Calculated properties

## bare AlN(10-10), ordered monolayer of the alcohol C12H26O (R-OH → RO* + H*, R = dodecyl, H* on a surface anion), 4.32 molecules per nm², 2 per cell
rev-vdW-DF2 results
remark: this kind of calculation missed its lab check
molecular layer thickness, taken as the vertical distance from the uncoated surface's top atom to the layer's top atom, H not counted: 12.7 Å

## w-Al0.67Sc0.33N(0001) capacitor (Pt(111) electrodes, shorted, V = 0), 8-cation-plane film, zigzag-chain ordered alloy, fcc Pt electrodes strained in-plane to match the film, sharp interfaces, single domain, W monolayer in place of the interfacial Pt plane of the top electrode, P directed away from the top interface
TASK on r²SCAN+rVV10 geometries results
remark: the same calculation in HSE06 missed its lab check
E_C − E_F at the interface that the polarisation points away from: 0.99 eV
electron barrier height for polarization directed toward the interface: 2.77 eV
p-type SBH (polarization away from the interface): 3.07 eV
hole injection barrier at the electrode to which the polarization points: 1.29 eV

## hydroxylated rutile SnO2(110), with 4.7 terminal OH and 4.7 bridging OH per nm², etch step *Sn + *OH + HCl(g) + H2O(g) → *Sn-Cl + H2O(g) + H2O(g) (HCl turning OH into H2O, with H2O as the proton's relay), supercell cross-section 1.29 nm²
transition-state theory on r²SCAN+rVV10 results
remark: not checked against measurements; a barrierless path may exist; may be too low, as electrons may enter the slab's coarsely sampled conduction band; sensitive to the slab's thickness; the products lie above the transition state
log10 of the barrier-crossing rate constant in s⁻¹, from an intermediate, at 25 °C: 1.0
log10 of the barrier-crossing rate constant in s⁻¹, from an intermediate, at 250 °C: 6.0
log10 of the barrier-crossing rate constant in s⁻¹, from an intermediate, at 600 °C: 8.6

## molybdenum mononitride (No. 62), Os_{N}
optB86b-vdW on r²SCAN geometries results
remark: not checked against measurements; the perfect host can distort, which makes this less sure
dissolution energy of Os with bulk Os and N2 as reference states: 8.00 eV

## Hf(HBr)NBr3* → HfNBr3* + HBr* on Hf/N-terminated HfN(100)
optB88-vdW//rev-vdW-DF2 results
remark: the same calculation in rev-vdW-DF2 missed its lab check; freeing the products takes more than this barrier; only an estimate, as no saddle converged; a reactant or product has no intact minimum
energy barrier for the surface reaction from the adsorbed initial state: 0.22 eV

## amorphous In-Ga-Zn oxide (In:Ga:Zn = 1:4:1), O atom (bonded to 2 Ga and 1 Zn at 1.86 to 1.97 Å), defect-free, quenched sample 3
HSE06 on r²SCAN geometries results
remark: such values missed their lab check; a learned potential made the glass; the sign means little, as η is near 1
¹⁷O QCC (C_Q): -5.10 MHz

## bare tetragonal SrTiO3(001), SrO-ended, ordered monolayer of the sulfonic acid C18H38O3S (R-SO3H → RSO3* + H*, R = octadecyl, H* on a surface anion), coverage 3.3 molecules nm⁻², 1 per surface cell
rev-vdW-DF2 results
remark: this kind of calculation missed its lab check
molecular layer thickness, taken as the vertical distance from the uncoated surface's top atom to the layer's top atom, H not counted: 16.3 Å

## Al(111) clean surface, reaction AlCl3 → AlCl2* + Cl* (dissociative adsorption), periodic surface cell, 1.10 nm²
r²SCAN+rVV10 results
TS bond length of the Al–Cl bond that is cleaved: 3.43 Å
lower limit of the transition-state imaginary frequency: 32 cm^-1